Calculated properties

DFT-HSE06 run on cubic BN (F-43m), oxygen dopant on a nitrogen site (ON), charge 0, spin 1/2, about Td symmetry, nucleus: B with 4 N at 1.56 to 1.58 Å, 2.49 Å from the atom with the most spin, mean of 12 alike (remark: this charge is never the stable one; may not be the lowest state of this charge; not fully relaxed; the cell is far too small for this state) finished: CQ(¹¹B) = 0.28 MHz, asymmetry of the EFG tensor = 0.20, spin density integrated over the atom's Voronoi cell = 0.008 electrons, p-projected spin magnetization within the atom's PAW sphere = 0.002 electrons